First-principles data

When an isolated neutral Be–Be atom pair (lowest electronic state found, classical scattering by the repulsive part of the potential, Be striking Be at rest, by laboratory energy) is calculated with scalar-relativistic r²SCAN (remark: not checked against measurements), the elastic stopping cross section at 200 eV is 81.1 eV Å², the elastic stopping cross section at 600 eV is 97.6 eV Å², the elastic stopping cross section at 2000 eV is 93.7 eV Å² and the elastic stopping cross section at 6000 eV is 68.5 eV Å².
We ran scalar-relativistic r²SCAN on an isolated pair of neutral H and Ne atoms (lowest electronic state found, classical scattering by the repulsive part of the potential, H striking Ne at rest, by laboratory energy) (remark: not checked against measurements) and found that its elastic stopping cross section at 105 eV is 3.86 eV Å², its elastic stopping cross section at 315 eV is 4.84 eV Å² and its elastic stopping cross section at 1050 eV is 4.52 eV Å².
When an isolated neutral Cr–Os atom pair (chromium projectile, osmium target at rest, energies in the laboratory system, classical scattering by the repulsive branch of the lowest state identified) is calculated with scalar-relativistic r²SCAN (remark: not checked against measurements), the elastic stopping cross section at 127 eV is 167 eV Å², the elastic stopping cross section at 382 eV is 336 eV Å², the elastic stopping cross section at 1273 eV is 658 eV Å² and the elastic stopping cross section at 3820 eV is 1090 eV Å².
We ran scalar-relativistic r²SCAN on an isolated pair of neutral C and Tl atoms (lowest electronic state found, classical scattering by the repulsive part of the potential, Tl striking C at rest, by laboratory energy) (remark: not checked against measurements) and found that its elastic stopping cross section at 1802 eV is 554 eV Å², its elastic stopping cross section at 5405 eV is 982 eV Å², its elastic stopping cross section at 18016 eV is 1640 eV Å² and its elastic stopping cross section at 54048 eV is 2280 eV Å².
We ran scalar-relativistic r²SCAN on an isolated neutral Cr–Tc atom pair (chromium projectile, technetium target at rest, energies in the laboratory system, classical scattering by the repulsive branch of the lowest state identified) (remark: not checked against measurements) and found that its elastic stopping cross section at 153 eV is 244 eV Å², its elastic stopping cross section at 459 eV is 482 eV Å², its elastic stopping cross section at 1531 eV is 933 eV Å² and its elastic stopping cross section at 4593 eV is 1460 eV Å².
When an isolated neutral In–Ta atom pair (indium projectile, tantalum target at rest, energies in the laboratory system, classical scattering by the repulsive branch of the lowest state identified) is calculated with scalar-relativistic r²SCAN (remark: not checked against measurements), the elastic stopping cross section at 163 eV is 423 eV Å², the elastic stopping cross section at 490 eV is 816 eV Å², the elastic stopping cross section at 1635 eV is 1570 eV Å² and the elastic stopping cross section at 4904 eV is 2660 eV Å².
We ran scalar-relativistic r²SCAN on an isolated neutral H–I atom pair (hydrogen projectile, iodine target at rest, energies in the laboratory system, classical scattering by the repulsive branch of the lowest state identified) (remark: not checked against measurements) and found that its elastic stopping cross section at 101 eV is 1.93 eV Å², its elastic stopping cross section at 302 eV is 2.69 eV Å², its elastic stopping cross section at 1008 eV is 3.32 eV Å² and its elastic stopping cross section at 3024 eV is 3.22 eV Å².
When an isolated neutral I–Hf atom pair (hafnium projectile, iodine target at rest, energies in the laboratory system, classical scattering by the repulsive branch of the lowest state identified) is calculated with scalar-relativistic r²SCAN (remark: not checked against measurements), the elastic stopping cross section at 241 eV is 684 eV Å², the elastic stopping cross section at 722 eV is 1300 eV Å², the elastic stopping cross section at 2406 eV is 2440 eV Å² and the elastic stopping cross section at 7219 eV is 4120 eV Å².
When an isolated neutral Ca–Sn atom pair (calcium projectile, tin target at rest, energies in the laboratory system, classical scattering by the repulsive branch of the lowest state identified) is calculated with scalar-relativistic r²SCAN (remark: not checked against measurements), the elastic stopping cross section at 134 eV is 237 eV Å², the elastic stopping cross section at 401 eV is 417 eV Å², the elastic stopping cross section at 1338 eV is 716 eV Å² and the elastic stopping cross section at 4013 eV is 1070 eV Å².
When an isolated pair of neutral Mo and Tl atoms (lowest electronic state found, classical scattering by the repulsive part of the potential, Mo striking Tl at rest, by laboratory energy) is calculated with scalar-relativistic r²SCAN (remark: not checked against measurements), the elastic stopping cross section at 147 eV is 362 eV Å², the elastic stopping cross section at 441 eV is 690 eV Å², the elastic stopping cross section at 1469 eV is 1320 eV Å² and the elastic stopping cross section at 4408 eV is 2220 eV Å².
When an isolated neutral N–Ag atom pair (nitrogen projectile, silver target at rest, energies in the laboratory system, classical scattering by the repulsive branch of the lowest state identified) is calculated with scalar-relativistic r²SCAN (remark: not checked against measurements), the elastic stopping cross section at 113 eV is 59.7 eV Å², the elastic stopping cross section at 339 eV is 107 eV Å², the elastic stopping cross section at 1130 eV is 180 eV Å² and the elastic stopping cross section at 3390 eV is 242 eV Å².
We ran scalar-relativistic r²SCAN on an isolated neutral F–Xe atom pair (fluorine projectile, xenon target at rest, energies in the laboratory system, classical scattering by the repulsive branch of the lowest state identified) (remark: not checked against measurements) and found that its elastic stopping cross section at 114 eV is 83.6 eV Å², its elastic stopping cross section at 343 eV is 154 eV Å², its elastic stopping cross section at 1145 eV is 251 eV Å² and its elastic stopping cross section at 3434 eV is 349 eV Å².